Computed values

crystal & symmetry & system & theory & remark & result & measured \\
\hline
MgHgZnCdTe4 & Cm & -3% biaxial strain in the (010) plane & DFT-r2SCAN & - & calculated smallest direct gap 0.997 eV & - \\
V5Mo2 & R-3m & - & PET-OMat-S (machine-learned potential) & without LO-TO splitting & highest zone-center phonon frequency 264 cm⁻¹ & - \\
GdIr2Si2 & I4/mmm & +1% biaxial strain in the (001) plane & LDA+U & - & calculated band gap 0.00 eV & - \\
barium digermanide & P-3m1 & on the lattice of BaSi2 & HISS & - & calculated band gap 0.00 eV & unstrained BaGe2 (orthorhombic, Pnma): band gap = 1.0 eV \\
Pd2Au2Al & I4/mmm & - & AM05 & - & formation energy -0.51 eV per atom & - \\
AgHg2InSe2S2 & Cm & - & PET-OMat-S (machine-learned potential) & - & formation energy -0.27 eV per atom & - \\
LaYO3 & P-6m2 & - & DFT-PBEsol & - & static dielectric constant 14.6 & LaYO3 (Pnma): static permittivity = 29 (film, La2O3 and Y2O3 combined 1:1) \\
Hf2Sn & I4/mmm & - & rSCAN & - & density of states within about 0.2 eV of the Fermi level 0.448 states/eV per atom; mean Fermi velocity 3.519 10⁵ m/s & - \\